Q: What does G0W0@ωB97X-D3(BJ)//ωB97X-D3(BJ) give for gaseous Sn(OH)(dmamp) (name: (1-dimethylamino-2-methyl-2-propoxo)(hydroxo)tin) (remark: not checked against measurements)?
A: The binding energy of occupied level 20 (counted from the highest, with levels of like energy grouped) is 20.3 eV, the binding energy of occupied level 21 (counted from the highest, with levels of like energy grouped) is 22.0 eV, the binding energy of occupied level 22 (counted from the highest, with levels of like energy grouped) is 22.8 eV, the binding energy of occupied level 23 (counted from the highest, with levels of like energy grouped) is 23.6 eV, the binding energy of occupied level 24 (counted from the highest, with levels of like energy grouped) is 24.3 eV and the binding energy of occupied level 25 (counted from the highest, with levels of like energy grouped) is 28.8 eV.

Task: estimate the G0W0@ωB97X-D3(BJ)//ωB97X-D3(BJ) result for gaseous ZnCl(OPh) (name: chloro(phenoxo)zinc) (remark: not checked against measurements).
Answer: binding energy of occupied level 20 (counted from the highest, with levels of like energy grouped) 23.6 eV, binding energy of occupied level 21 (counted from the highest, with levels of like energy grouped) 24.9 eV, binding energy of occupied level 22 (counted from the highest, with levels of like energy grouped) 26.2 eV and binding energy of occupied level 23 (counted from the highest, with levels of like energy grouped) 31.0 eV

Task: estimate the G0W0@ωB97X-D3(BJ)//ωB97X-D3(BJ) result for gaseous Zn(dmp)2 (name: bis(3-dimethylaminopropyl)zinc) (remark: not checked against measurements).
Answer: binding energy of occupied level 20 (counted from the highest, with levels of like energy grouped) 15.7 eV, binding energy of occupied level 21 (counted from the highest, with levels of like energy grouped) 16.3 eV, binding energy of occupied level 22 (counted from the highest, with levels of like energy grouped) 16.5 eV, binding energy of occupied level 23 (counted from the highest, with levels of like energy grouped) 18.3 eV, binding energy of occupied level 24 (counted from the highest, with levels of like energy grouped) 18.4 eV and binding energy of occupied level 25 (counted from the highest, with levels of like energy grouped) 19.9 eV

Q: What does G0W0@ωB97X-D3(BJ)//ωB97X-D3(BJ) give for gaseous GaCl3(py) (name: trichloro(pyridine)gallium) (remark: not checked against measurements)?
A: The binding energy of occupied level 20 (counted from the highest, with levels of like energy grouped) is 26.8 eV, the binding energy of occupied level 21 (counted from the highest, with levels of like energy grouped) is 26.8 eV, the binding energy of occupied level 22 (counted from the highest, with levels of like energy grouped) is 26.9 eV and the binding energy of occupied level 23 (counted from the highest, with levels of like energy grouped) is 30.9 eV.

Task: estimate the G0W0@ωB97X-D3(BJ)//ωB97X-D3(BJ) result for gaseous InBr3(thf) (name: tribromo(tetrahydrofuran)indium) (remark: not checked against measurements).
Answer: binding energy of occupied level 20 (counted from the highest, with levels of like energy grouped) 25.2 eV, binding energy of occupied level 21 (counted from the highest, with levels of like energy grouped) 25.3 eV, binding energy of occupied level 22 (counted from the highest, with levels of like energy grouped) 25.3 eV, binding energy of occupied level 23 (counted from the highest, with levels of like energy grouped) 25.4 eV, binding energy of occupied level 24 (counted from the highest, with levels of like energy grouped) 26.2 eV and binding energy of occupied level 25 (counted from the highest, with levels of like energy grouped) 33.3 eV

Q: What does G0W0@ωB97X-D3(BJ)//ωB97X-D3(BJ) give for gaseous GaCl2(OCH2CF3) (name: dichloro(2,2,2-trifluoroethoxo)gallium) (remark: not checked against measurements)?
A: The binding energy of occupied level 20 (counted from the highest, with levels of like energy grouped) is 25.3 eV, the binding energy of occupied level 21 (counted from the highest, with levels of like energy grouped) is 25.5 eV, the binding energy of occupied level 22 (counted from the highest, with levels of like energy grouped) is 28.1 eV, the binding energy of occupied level 23 (counted from the highest, with levels of like energy grouped) is 28.1 eV, the binding energy of occupied level 24 (counted from the highest, with levels of like energy grouped) is 31.9 eV and the binding energy of occupied level 25 (counted from the highest, with levels of like energy grouped) is 38.9 eV.

Task: estimate the G0W0@ωB97X-D3(BJ)//ωB97X-D3(BJ) result for gaseous SnMe3(CH2Ph) (name: (benzyl)trimethyltin) (remark: not checked against measurements).
Answer: binding energy of occupied level 20 (counted from the highest, with levels of like energy grouped) 22.3 eV, binding energy of occupied level 21 (counted from the highest, with levels of like energy grouped) 23.3 eV, binding energy of occupied level 22 (counted from the highest, with levels of like energy grouped) 23.9 eV and binding energy of occupied level 23 (counted from the highest, with levels of like energy grouped) 26.2 eV